First-principles data

Be4As2S in P42/nmc, tetragonal
functional: r2SCAN+rVV10
volume: 14.6 Å³ per atom